Computed values

* tetragonal SrCuSn2Si [I4mm, tetragonal]: HSE06 average DOS within approximately ±0.2 eV of the Fermi level 0.203 states/eV per atom